crystal; space group; case; functional; remark; result
rhombohedral ZnInGaO4 (indium gallium zinc oxide); R3m, rhombohedral; As_In center, ordered model, neutral, 1e20 defects/cm³; PBEsol (partly with r²SCAN force constants) + T-matrix and Boltzmann transport; "the same calculation in r2SCAN missed its lab check; the real, disordered material conducts heat much less well"; mean phonon-defect scattering rate from the mass change alone (3 THz) 9.9 ns⁻¹
ordered Hf0.5Zr0.5O2; Pc, monoclinic; N_O-Ta_Hf, polar orthorhombic phase, Hf and Zr in alternate (001) planes, charge +2, on the O site with 2 Hf at 2.04 to 2.13 Å and 1 Zr at 2.17 Å; DFT (r2SCAN); -; "Bader charge of O (one atom 1.4 Å from the defect's centre) -0.90 e; Bader charge of O (one atom 2.1 Å from the defect's centre) -1.29 e; Bader charge of O (one atom 2.2 Å from the defect's centre) -1.29 e; Bader charge of O (one atom 2.5 Å from the defect's centre) -1.30 e; Bader charge of O (one atom 2.7 Å from the defect's centre) -1.32 e; Bader charge of Zr (one atom 2.8 Å from the defect's centre) 2.65 e"